Computed values

Q: What does ωB97M-V//r²SCAN+rVV10 give for the reaction O-H* + SiHCl3 → O-SiHCl2* + HCl (first ligand exchange) on amorphous SiO2 with 4.1 OH per nm² (1.45 nm² cell) (remark: r2SCAN+rVV10 missed its lab check on barriers; one patch of a glass that a learned potential made)?
A: The activation energy from the adsorbed state is 1.03 eV, the E$_{TS}$ − E(separated reactants) is 0.35 eV, the reverse activation energy from the adsorbed products is 0.99 eV and the overall activation energy, largest rise from any state to a later one, with desorption included is 1.03 eV.